DFT results

compound	space group	case	method	CBM depth below vacuum [eV]
zinc-blende SiGe	F-43m	(110) surface, 3.9 Å film, hydrogen-capped	WC	2.60